## orthorhombic BaPd₂Cd in No. 59
r2SCAN+rVV10 results
modulus of rigidity: 19 GPa
modulus of elasticity in tension: 51 GPa

## hexagonal YGa₃ in No. 194
DFT-r2SCAN results
modulus of rigidity: 47 GPa
modulus of elasticity in tension: 117 GPa

## tetragonal Zr₂CoAl₈ in No. 123
DFT-r2SCAN results
modulus of rigidity: 82 GPa
modulus of elasticity in tension: 200 GPa

## NiFe2O4 in P4122
r2SCAN+U results
modulus of rigidity: 75 GPa
modulus of elasticity in tension: 201 GPa
observed: NiFe2O4 (Fd-3m): Young's modulus 180 GPa; NiFe2O4 (trevorite, Fd-3m): shear modulus 71.3 GPa (ultrasonic)

## cubic InBi in No. 216
DFT-PBEsol results
modulus of rigidity: 14 GPa
modulus of elasticity in tension: 38 GPa

## hexagonal Y₁₀Ge₃Bi₃ in No. 189
DFT-r2SCAN results
modulus of rigidity: 42 GPa
modulus of elasticity in tension: 105 GPa

## tetragonal Pd₅GeSb in No. 123
DFT-r2SCAN results
modulus of rigidity: 49 GPa
modulus of elasticity in tension: 133 GPa

## rhombohedral InCr₃Re₂Se₈ in No. 166
DFT-r2SCAN results
modulus of rigidity: 29 GPa
modulus of elasticity in tension: 77 GPa